DFT results

crystal, space group, system, functional, result
Mg3SSe2, I-4m2, "(100) surface, 8.3 Å film", HSE06@PBE, theoretical band gap 3.82 eV
Hf4Se3S5, Cm, "sheet, 2 layers", r²SCAN+rVV10, ionization energy 6.21 eV